Computed values

Task: estimate the RPBE//rev-vdW-DF2 result for HCHO* → CH2* + O* on Ru(0001) already carrying 5.9 × 10¹⁴ C2H5/cm² (surface cell area 1.02 nm²) (remark: not checked against measurements; the layer rearranges into a higher form than its reference, and a lower one may exist).
Answer: reaction energy (each species adsorbed separately) -0.99 eV

Q: What does rev-vdW-DF2 give for the reaction Al(CH3CH(CH2)CH3)(hfac)* → Al(hfac)* + CH3CH(CH2)CH3* on Al/Cu-terminated η2-CuAl(001) (axes b < c < a) (hfac: hexafluoroacetylacetonate) (remark: this method puts whole depositions too far uphill)?
A: The reaction energy (each species adsorbed separately) is 0.61 eV.

Q: What does HSE06-D3(BJ)//r2SCAN+rVV10 with a ωB97M-V cluster correction give for the etch step (*N)2(*NH)Ge(NH2) + HCl(g) → (*N)2(*NH)GeCl + NH3(g) (HCl replacing NH2; Ge in place of the reacting Si atom) on NH2/NH-terminated β-Si3N4(0001) (6.0 NH2/nm², 6.0 NH/nm²) (1.50 nm² surface cell) (remark: not checked against measurements)?
A: The reaction energy (from the separated reactants to the separated products) is -0.65 eV, the reaction energy (from the separated reactants to the adsorbed products, before desorption) is -0.91 eV and the desorption energy of the gaseous product is 0.26 eV.

Task: estimate the rev-vdW-DF2 result for the reaction AlCpI* → Al(Cp)* + I* on Al-terminated NiAl(100) (remark: this method puts whole depositions too far uphill; an adsorbate's ring lies on the surface, and has nearly left its metal).
Answer: reaction energy (each species adsorbed separately) -0.25 eV